DFT results

Si(100)-(2×1), with one OH and one H on each dimer, and every OH on the same side of the row, etch step (*Si)2(*SiH)Si(OH) + H2O(g) + H2O(g) → (*Si)(*SiH)Si(OH)2 + *SiH + H2O(g) (H2O breaking the Si-Si back bond, with a second H2O as the proton's relay), 1.18 nm² cell by r²SCAN+rVV10 → length of the newly formed Si-O bond in the product 1.65 Å, length of the newly formed Si-H bond in the product 1.49 Å
chd adsorbed on Si/Ti-terminated C54-TiSi2(131) (axes a < b < c), chd: 1,3-cyclohexadiene by r²SCAN+rVV10//rev-vdW-DF2 (remark: the same calculation in rev-vdW-DF2 missed its lab check) → adsorption energy E_ads (negative = bound) -1.94 eV, formation energy w.r.t. CH₄(g) + H₂(g) 5.46 eV
V_O–F complex near the a-SiO₂/a-InGaZnO₄ interface, model 2, 0.5 Å into the amorphous SiO2 from interface 2 by r²SCAN (remark: one site in one model; includes a wider rearrangement of the stack; not checked against measurements) → E_b (positive if bound) vs. interstitial F 5.4 Å into amorphous SiO₂, E_F at the valence band maximum of amorphous InGaZnO₄ 3.03 eV, binding energy relative to interstitial F 5.4 Å into amorphous SiO₂, bound positive, midgap Fermi level of amorphous InGaZnO₄ 3.79 eV, E_B, positive when bound, relative to interstitial F 5.4 Å deep in amorphous SiO₂, E_F = E_CBM of amorphous InGaZnO₄ 4.23 eV
NH₂/OH/NH-terminated amorphous Si₂N₂O (1.7, 3.4 and 3.4 groups/nm², respectively), butanethiol adsorbed, 1.18 nm² cell, gas at 10 Pa by transition-state theory on HSE06-D3(BJ)//r²SCAN+rVV10 (remark: not checked against measurements; one patch of a glass that a learned potential made; the slab has a lower form) → log₁₀ of the equilibrium fractional surface coverage of the undissociated molecule at 250 °C, reactions excluded -5.9
W(110) (clean surface), ordered monolayer of the phosphonic acid C4H11O3P (R-PO(OH)2 → RPO3H* + ½ H2, R = butyl), 4.04 molecules per nm², 2 per cell by r²SCAN+rVV10 on rev-vdW-DF2 geometries (remark: not checked against measurements) → average reaction energy per adsorbate (uncoated surface and gas as reference, negative = favourable) -3.20 eV, bare-surface work function Φ_0 5.02 eV
decomposition of chemisorbed or physisorbed Ti(NH)F₂ to surface-bound TiNF₂ and H on N/Ti-terminated TiN(100) by harmonic transition-state theory on optB88-vdW//rev-vdW-DF2 (remark: the same calculation in rev-vdW-DF2 missed its lab check on barriers) → log10 of the forward rate coefficient in s⁻¹ at 200 °C -0.2, log10 of the forward rate coefficient in s⁻¹ at 300 °C 1.9, log10 of the forward rate coefficient in s⁻¹ at 400 °C 3.3, common logarithm of the rate constant of the back reaction in s⁻¹ per site, at 300 °C and unit coverages 7.2
amorphous HfO2 on monolayer MoS2, Hf atom (bonded to 6 O at 1.96 to 2.34 Å; 2.2 Å into the amorphous HfO2 from the interface) in a stack by HSE06 ΔSCF on HSE06+D3(BJ) geometries (remark: atoms' shifts narrowly missed their lab check; one small model of the interface; the frozen core made Hf's shifts 21% too large in test molecules) → E_B − ⟨E_B⟩ for Hf 4f (average taken inside the amorphous HfO₂) -0.24 eV
gas-phase reaction AlMe2(NH2) → AlMe(NH2) + Me by PBE0-D3(BJ) (remark: not checked against measurements) → bond dissociation enthalpy (BDE) at 298 K 336.4 kJ mol⁻¹, molar reaction entropy Δ_rS_m at 298 K and 1 bar 160 J/(mol K)